Computed values

[ωB97M-V//PBE0-D3(BJ)] gaseous Ru(PF3)3 (remark: a ground state's spin is unsure): energy of the triplet relative to the singlet = 7.4 kJ/mol
[PW6B95-D3(BJ)//ωB97X-D3(BJ)] gaseous Mo(MeCp)(CO)(NO): singlet–triplet gap (ET − ES) = 29.6 kJ/mol
[PBE0-D3(BJ)] gaseous ScI (remark: a ground state's spin is unsure): energy of the triplet relative to the singlet = -14.1 kJ/mol
[PBE0-D3(BJ)] gaseous YI: energy of the triplet relative to the singlet = 28.2 kJ/mol